DFT results

crystal & space group & system & functional & remark & result \\
\hline
HfRu2In & P4/mmm, tetragonal & - & LDA & - & calculated band-gap energy 0.00 eV \\
zinc aluminate & Cmcm, orthorhombic & - & PBEsol+D3 & - & effective mass of electrons 0.32 m0 \\
B2AsN & P-4m2, tetragonal & (001) plane strained biaxially by +1.5% & rev-vdW-DF2 & - & cell volume per atom 9.9 A^3/atom \\
KAlTe2 & C2 & - & PBEsol & - & calculated minimum direct band gap 2.317 eV \\
Ti2FeIr2PtAl2 & P-4m2 & - & PBEsol+SOC & - & total magnetic moment per atom 0.05 μB per atom \\
CaPdSn & P4/nmm, tetragonal & - & SevenNet-l3i5 (machine-learned potential) & - & single-crystal elastic constant C44 8.67 GPa; Poisson's ratio (Voigt–Reuss–Hill average) 0.370; longitudinal acoustic velocity (polycrystalline average) 3.076 km/s; polycrystalline transverse sound velocity 1.396 km/s; Debye temperature from elastic wave velocities 160.3 K \\
CsLi2AsBr6 & R-3, rhombohedral & - & r2SCAN & - & cell volume per atom 34.5 A^3/atom \\
LuRhH6 & R-3m, rhombohedral & - & revTPSS & doubtful: the result may have an error that comes from the set-up or the analysis & effective mass of electrons 0.52 m0 \\
Au3InSnBi & R3, rhombohedral & - & MACE-MPA-0 (machine-learned potential) & - & cell volume per atom 23.9 A^3/atom \\
Ba3ZrSnPbO9 & P3m1, trigonal & - & HSE06 & - & calculated density 7.317 g/cm³; ⟨dNN⟩ 2.247 angstrom; cell length a 5.926 angstrom; c 7.262 angstrom; average distance between Zr and its 6 nearest neighbours 2.082 angstrom; average distance between Sn and its 6 nearest neighbours 2.062 angstrom \\
TiMoCN & R-3m, rhombohedral & - & AM05 & - & DOS near EF (about ±0.2 eV) 0.500 states/eV per atom \\
Ga2Al2P3N & R3m, rhombohedral & - & PET-OMat-S (machine-learned potential) & - & wavenumber of the lowest-lying optical phonon at the Brillouin zone centre (negative if imaginary) 65.59 1/cm \\